Computed values

Within r²SCAN+rVV10, Na₂MgSiS₄ (I-4) is found to have a volume of 22.6 Å^3/atom.

pyrite-type ZnSe₂ was studied in DFT (PBE), where its volume equals 21.5 Å^3/atom.